First-principles data

[r²SCAN+rVV10] triclinic C15H12F2N4O (space group #2): electron mass (at 19° from [11−1]) = 1.9 m_e, electron mass (at 12° from a) = 5.9 m_e, electron mass (at 17° from [1−1−1]) = 17 m_e
[r2SCAN meta-GGA] tetragonal AlRuScZr (space group #99): interband ε2 (3 eV) = 19, interband ε2 (5 eV) = 9.4
[r2SCAN meta-GGA] BaMg6Sn4 (space group P-6m2): states at Fermi level with spin-orbit coupling = 0.23 per eV per atom
[HSE06 hybrid DFT] orthorhombic Br2O4Pb3Po (space group #38): calculated band gap = 2.56 eV
[r²SCAN+rVV10] monoclinic C7H6S4 (space group #14): mean electron mass = 3.00 electron masses
[r2SCAN meta-GGA] tetragonal CaGaPRu2 (space group #107): states at the Fermi level = 0.34 per eV per atom
[r2SCAN meta-GGA] hexagonal SiY2 (space group #189): colour CIELAB (L*) = 75, colour CIELAB (a*) = -2, colour CIELAB (b*) = 3, colour CIELAB (C*) = 4
[r2SCAN meta-GGA] orthorhombic Ga4Mg4Sr3 (space group #71): volume = 25.8 Å³ per atom